We ran transition-state theory on r2SCAN+rVV10 on the reaction Si-CH3 + HF → Si-F + CH4 of one molecule with one Si-CH3 bond in hydrogenated amorphous silicon carbide (SiC:H) with 42% H (modelled as Si40C44H60) (at one 1.85 Å bond picked for a low transition state, with the attacked Si bonded to 4 C, and the leaving C to 3 H and 1 Si at angles of 105°, 111° and 116° to the bond) (remark: not checked against measurements; the glass is a bond-switching model; no tunnelling or back reaction) and found that its log10 of the prefactor in s⁻¹ (including the zero-point term, 25 °C) is 13.3, its log10 of the rate constant in s⁻¹ (once the molecule is beside the bond, 400 °C) is 0.5, its log10 of the rate per bond in s⁻¹ (in equilibrium with the gas at 1 bar, 400 °C) is -2.3, its log10 of the prefactor in s⁻¹ (including the zero-point term, 400 °C) is 12.5, its log10 of the rate constant in s⁻¹ (once the molecule is beside the bond, 900 °C) is 5.4 and its log10 of the rate per bond in s⁻¹ (in equilibrium with the gas at 1 bar, 900 °C) is 1.2.

We ran transition-state theory on r2SCAN+rVV10 on the reaction Si-CH3 + NH3 → Si-NH2 + CH4 of one molecule with one Si-CH3 bond in porous OSG low-k dielectric (SiCOH) with Si:CH3 = 3:2 (represented by Si<sub>27</sub>C<sub>18</sub>O<sub>45</sub>H<sub>54</sub>) (at one 1.84 Å bond picked for a low transition state and for a low product, with the attacked Si bonded to 3 O and 1 C, and the leaving C to 3 H and 1 Si at angles of 111°, 111° and 111° to the bond) (remark: not checked against measurements; the glass is a bond-switching model; no tunnelling or back reaction) and found that its log10 of the prefactor in s⁻¹ (including the zero-point term, 25 °C) is 12.4, its log10 of the rate constant in s⁻¹ (once the molecule is beside the bond, 400 °C) is -6.0, its log10 of the rate per bond in s⁻¹ (in equilibrium with the gas at 1 bar, 400 °C) is -8.9, its log10 of the prefactor in s⁻¹ (including the zero-point term, 400 °C) is 11.3, its log10 of the rate constant in s⁻¹ (once the molecule is beside the bond, 900 °C) is 1.0 and its log10 of the rate per bond in s⁻¹ (in equilibrium with the gas at 1 bar, 900 °C) is -2.6.

We ran transition-state theory on r2SCAN+rVV10 on the reaction Si-O + H2O → Si-OH + H-O of one molecule with one Si-O bond in x = 1.5 composition of a-SiOₓ modeled by Si<sub>44</sub>O<sub>66</sub> (site selected for a low-lying product state, Si–O distance 1.63 Å, first shell of 4 O for the attacked Si and 2 Si for the leaving O, Si–O–Si = 153°) (remark: not checked against measurements; the glass is a bond-switching model; no tunnelling or back reaction) and found that its log10 of the prefactor in s⁻¹ (including the zero-point term, 25 °C) is 13.9, its log10 of the rate constant in s⁻¹ (once the molecule is beside the bond, 400 °C) is 1.7, its log10 of the rate per bond in s⁻¹ (in equilibrium with the gas at 1 bar, 400 °C) is -1.3, its log10 of the prefactor in s⁻¹ (including the zero-point term, 400 °C) is 12.9, its log10 of the rate constant in s⁻¹ (once the molecule is beside the bond, 900 °C) is 6.1 and its log10 of the rate per bond in s⁻¹ (in equilibrium with the gas at 1 bar, 900 °C) is 1.5.

We ran transition-state theory on r2SCAN+rVV10 on the reaction Si-O + H2O → Si-OH + H-O of one molecule with one Si-O bond in amorphous SiOCN with 11% H (modelled as Si40O40N18C10H14) (at one 1.65 Å bond picked for a low transition state, with the attacked Si bonded to 2 O and 2 N, and the leaving O to 2 Si at an angle of 134° to the bond) (remark: not checked against measurements; the glass is a bond-switching model; no tunnelling or back reaction) and found that its log10 of the prefactor in s⁻¹ (including the zero-point term, 900 °C) is 11.5.

When the reaction Si-O + HBr → Si-Br + H-O of one molecule with one Si-O bond in PSG with a cation fraction P/(P + Si) of 1/9 (model Si<sub>32</sub>P<sub>4</sub>O<sub>74</sub>) (one bond selected for low E<sub>TS</sub>, r = 1.63 Å, CN(attacked Si) = 4 O, CN(leaving O) = 2 Si, θ(Si–O–Si) = 127°) is calculated with transition-state theory on r2SCAN+rVV10 (remark: not checked against measurements; the glass is a bond-switching model; rough, as the saddle's unstable mode wasn't resolved; no tunnelling or back reaction), the log10 of the prefactor in s⁻¹ (including the zero-point term, 25 °C) is 11.6, the log10 of the rate constant in s⁻¹ (once the molecule is beside the bond, 400 °C) is 5.2, the log10 of the rate per bond in s⁻¹ (in equilibrium with the gas at 1 bar, 400 °C) is 0.2, the log10 of the prefactor in s⁻¹ (including the zero-point term, 400 °C) is 11.7, the log10 of the rate constant in s⁻¹ (once the molecule is beside the bond, 900 °C) is 7.9 and the log10 of the rate per bond in s⁻¹ (in equilibrium with the gas at 1 bar, 900 °C) is 2.3.

We ran transition-state theory on r2SCAN+rVV10 on the reaction Si-N + H2O → Si-OH + H-N of one molecule with one Si-N bond in hydrogenated amorphous silicon carbonitride (SiCN:H) with 39% H (modelled as Si36N22C28H54) (at one 1.72 Å bond picked as typical, with the attacked Si bonded to 4 N, and the leaving N to 3 Si at angles of 120° and 127° to the bond) (remark: not checked against measurements; the glass is a bond-switching model; other bonds change too; the attacked bond doesn't fully break; no tunnelling or back reaction) and found that its log10 of the prefactor in s⁻¹ (including the zero-point term, 900 °C) is 10.6.

When the reaction Si-O + HF → Si-F + H-O of one molecule with one Si-O bond in amorphous SiOC (9 at.% C, no H, modeled as Si<sub>42</sub>C<sub>10</sub>O<sub>64</sub>) (single site chosen for a low-energy transition state: bond length 1.7 Å, Si under attack with 3 O and 1 C neighbors, departing O with 2 Si neighbors and a bond angle of 125°) is calculated with transition-state theory on r2SCAN+rVV10 (remark: not checked against measurements; the glass is a bond-switching model; no tunnelling or back reaction), the log10 of the prefactor in s⁻¹ (including the zero-point term, 25 °C) is 13.1, the log10 of the rate constant in s⁻¹ (once the molecule is beside the bond, 400 °C) is 9.4, the log10 of the rate per bond in s⁻¹ (in equilibrium with the gas at 1 bar, 400 °C) is 6.0, the log10 of the prefactor in s⁻¹ (including the zero-point term, 400 °C) is 12.3, the log10 of the rate constant in s⁻¹ (once the molecule is beside the bond, 900 °C) is 10.4 and the log10 of the rate per bond in s⁻¹ (in equilibrium with the gas at 1 bar, 900 °C) is 5.9.

We ran transition-state theory on r2SCAN+rVV10 on the reaction Si-O + H2 → Si-H + H-O of one molecule with one Si-O bond in low-k organosilicate glass (SiCOH) with a 1:1 CH3:Si ratio (Si<sub>22</sub>C<sub>22</sub>O<sub>33</sub>H<sub>66</sub> supercell) (at one 1.63 Å bond in a bridge with Si–O–Si angle 135°, chosen for an energetically low product, nearest neighbours 3 O and 1 C for the attacked Si and 2 Si for the leaving O) (remark: not checked against measurements; the glass is a bond-switching model; no tunnelling or back reaction) and found that its log10 of the prefactor in s⁻¹ (including the zero-point term, 900 °C) is 11.7.